DFT results

compound, system, theory, remark, result
pristine Ru(0001), "surface Ru atom (bonded to 9 Ru, and to O of the adsorbate; level with the adsorbate-free surface's top heavy atom) beside intact adsorbed iPrOH, 0.99 nm⁻² coverage", r²SCAN ΔSCF on r²SCAN+rVV10 geometries, -, "Ru 3d5/2 core-level binding energy relative to E_F (calibrated against one experimental peak) 279.83 eV; Ru 3d5/2 core-level shift with respect to the substrate line -0.17 eV; initial-state term of ΔE_B(Ru 3d5/2) relative to the substrate line -0.12 eV; Ru 3d5/2 XPS shift due to final-state effects, measured from the substrate's own peak -0.05 eV"
bare RuAl(110), "surface Ru atom (bonded to 6 Al and 4 Ru, and to 2 C of the adsorbate; 0.2 Å above the adsorbate-free surface's top heavy atom; one of 2 alike) beside intact adsorbed (benzene)(1,3-cyclohexadiene)ruthenium, coverage 1.00 per nm²", RPBE ΔSCF on r²SCAN+rVV10 geometries, "its lab check passed, but had no case like this; partly dissociated, with a bond stretched by over 18%; its calibration, in a metal, may not carry over; at best metastable, as a reacted form is lower", Ru 3d5/2 core-level binding energy relative to E_F (calibrated against one experimental peak) 279.17 eV